Formula  Space group  Functional  Result
Sc5PtAl4  P4/mmm  r2SCAN  calculated band gap 0.00 eV
Sc2ZrCo  P4/mmm, #123  r2SCAN  net moment 0.00 μB/atom
Sc2RhCu  Pmma, #51  r2SCAN  plasma frequency 4.55 eV; rms Fermi velocity 5.07 ×10⁵ m/s; resistivity times mean free path 12.7 ×10⁻¹⁶ Ω m²; lowest plasma frequency 3.69 eV; highest plasma frequency 5.08 eV; resistivity times mean free path along best axis 10.2 ×10⁻¹⁶ Ω m²
Ba4ErRu3O12  Cm, #8  r2SCAN  energy of formation -2.41 eV/atom
TiTaW14  Cmmm, #65  r2SCAN  interband ε2 (3 eV) 20; interband ε2 (5 eV) 21
Ca4AsBr5  C2/m  r2SCAN+rVV10  nearest neighbours (Ca–As) 2.87 Å; nearest neighbours (Ca–Br) 2.88 Å
Ca5Ga5Sn  P-6m2  r2SCAN  width of hyperbolic range 0.00 eV; mean interband ε2 from 800 to 2500 nm 29
Ta2Te3  P21/m, #11  r2SCAN+rVV10  states at Fermi level with spin-orbit coupling 0.29 per eV per atom
Sc4Ni2PdZn  R-3m  r2SCAN  elastic constant (C11) 160 GPa; elastic constant (C12) 85.5 GPa; elastic constant (C13) 78.9 GPa; elastic constant (C33) 168 GPa; elastic constant (C44) 30.4 GPa; elastic constant (C14) -8.3 GPa
Pr2CuO4  Cmce, #64  r2SCAN  elastic constant (C44) 67.9 GPa; elastic constant (C55) 101 GPa; elastic constant (C66) 48.8 GPa
ZrTi2Ir3  P4/mmm, #123  r2SCAN  reflectance (450 nm) 50 %; reflectance (550 nm) 59 %; reflectance (633 nm) 57 %; reflectance (650 nm) 56 %
Rh2CuZn8  Immm, #71  r2SCAN  interband ε2 (0.5 eV) 103; interband ε2 (0.75 eV) 74; interband ε2 (1 eV) 42; interband ε2 (1.25 eV) 32; interband ε2 (1.5 eV) 23; interband ε2 (2 eV) 14